First-principles data

DFT-PBEsol run on ordered CuInS₁.₅Se₀.₅ (#5), (001)-plane biaxial strain: -1.5%, cell clamped out of plane finished: average nearest-neighbour interatomic distance = 2.322 angstrom, minimum first-shell distance around Cu = 2.246 angstrom, longest center-to-vertex distance in the Cu coordination polyhedron = 2.404 angstrom
DFT-PBEsol run on GeN₄Sn₂ (#11) finished: CBM effective mass = 0.11 m0